With RPA@r2SCAN, we obtain for Sn2STe [P4/mmm] a total energy with respect to the Amm2 structure of 59.07 meV atom⁻¹. Calculations on cubic BTO [No. 221] with DFT-HSE06 (remark: doubtful: it includes the strain energy of another functional's geometry) yield a total energy with respect to the Amm2 structure of 9.68 meV atom⁻¹.